According to PBE, PdNiSi2 in Pmn2_1, no. 31 has a lattice constant a of 3.408 Å, a lattice constant b of 5.435 Å, a lattice constant c of 5.921 Å, a density of 6.701 g/cm³, a mean distance to the nearest neighbour of 2.357 Å and a shortest distance from Ni to its first shell of neighbours of 2.358 Å. At the LDA level, cubic sodium metatantalate in Pm-3m, no. 221 shows a lattice constant a of 3.925 Å, a density of 6.920 g/cm³, a mean distance to the nearest neighbour of 2.125 Å, a shortest distance from Na to its first shell of neighbours of 2.775 Å and a longest distance from Na to its first shell of neighbours of 2.775 Å. As measured, NaTaO3 (Pm-3m) has a = 3.881 Å (perovskite). As measured, NaTaO3 (perovskite type, Pnma) has a density of 7.119 g/cm³ (X-ray cell volume). According to r2SCAN, NaRb3H4 in Pmmm, no. 47 (ordered Pmmm structure) has a lattice constant a of 3.985 Å, a lattice constant b of 5.814 Å, a lattice constant c of 8.225 Å, a density of 2.470 g/cm³ and a mean distance to the nearest neighbour of 2.771 Å. According to LDA, 21R-carborundum has a lattice constant a of 3.059 Å, a lattice constant c of 52.52 Å, a density of 3.286 g/cm³, a mean distance to the nearest neighbour of 1.873 Å and a shortest distance from Si to another atom of 1.872 Å. Experimentally, it has a = 3.08, c = 52.89 Å (21R). Experimentally, SiC (4-layer polytype, P63mc) has a density of 3.19 g/cm³ (ceramic, sintered, mixed 4H/6H, powder with 0.22 wt% O).